Formula & Space group & Theory & Lowest direct band-to-band transition energy minus band gap in DD-r2SCANH [eV] \\
\hline
r-BN & R3m & DD-r²SCANH & 0.79 \\
cesium sodium tungsten oxide Cs$_3$NaW$_2$O$_8$ & P-4 & DD-r²SCANH with spin-orbit coupling & 0.00 \\
Na2WO4 & Fd-3m & DD-r²SCANH with spin-orbit coupling & 0.00 \\
CuBe$_2$O$_2$F & Cmc2$_1$ & DD-r²SCANH with spin-orbit coupling & 0.33 \\